{"formula": "ZnTe (F-43m) at 6.25% In occupancy of the Zn site (1.1×10²¹ In atoms per cm³)", "case": "non-SOC calculation, ordered array of charge-neutral dopants, undoped r2SCAN+rVV10 cell parameters", "xc": "TASK on r2SCAN geometries", "remark": "not checked against measurements", "calculated mean position of the majority-spin In s level in the band gap with respect to the valence band top [eV]": 1.93, "calculated lowest energy of the majority-spin In s-like state in the forbidden gap, measured from the valence-band maximum [eV]": 1.72, "calculated highest energy of the majority-spin In s-like gap state above the top of the valence band [eV]": 2.00, "electron filling of the spin-majority In s-derived gap level [%]": 100, "In weight of the majority-spin In s gap level [%]": 28}